DFT results

At the GGA-PBE level, orthorhombic lithium gallium sulfide [Pna2_1, no. 33] shows a ρ of 2.84 g cm⁻³, a decomposition energy (negative if stable) of -112 meV/atom and an E_coh per atom of 3.63 eV atom⁻¹. In the lab, it shows a density of 2.94 g/cm³ (calculated X-ray density).
At the r2SCAN+U level, LuMnFeO4 [R3m] shows a ΔEf of -2.6 eV atom⁻¹.
At the r2SCAN+rVV10 level, CdAu2O4 [I41/a] shows a ρ of 10.81 g cm⁻³, a decomposition energy (negative if stable) of -132 meV/atom and an E_coh per atom of 3.54 eV atom⁻¹.
At the r²SCAN level, trigonal PrAlSi2 (praseodymium aluminum silicide) [P-3m1, no. 164] shows a ΔEf of -0.5 eV atom⁻¹.
At the r²SCAN level, monoclinic Fe2CuGe2N5 [C2, no. 5] shows a ΔEf of -0.1 eV atom⁻¹.
At the r2SCAN+rVV10 level, trigonal SrBe2N2 (strontium beryllium nitride) [P-3m1, no. 164] shows a ρ of 4.38 g cm⁻³ and an E_coh per atom of 4.86 eV atom⁻¹.
At the r2SCAN+rVV10 level, monoclinic Ta2VS6 (tantalum vanadium sulfide) [Cm, no. 8] shows a ρ of 5.82 g cm⁻³, a decomposition energy (negative if stable) of 17 meV/atom and an E_coh per atom of 5.62 eV atom⁻¹.
According to HSE, tetragonal BeZnGe2N4 [P-42m, no. 111] has a calculated energy gap of 3.6 eV.
According to r²SCAN, tetragonal LiAg2F4 (lithium silver fluoride) [I4/mcm, no. 140] has a net spin moment of 0.0 μ_B/atom.
According to DD-r2SCANH with spin-orbit coupling, hexagonal SrAgP (strontium silver phosphide) [P6_3/mmc, no. 194] has a DD-r2SCANH minimum direct gap minus fundamental gap of 0.00 eV.
At the r²SCAN level, K3Cu2O4 [Cmcm] shows a volume of 16 Å^3/atom.
At the r2SCAN+rVV10 level, monoclinic MgNa2GeS4 [Pc, no. 7] shows a net spin moment of 0.0 μ_B/atom.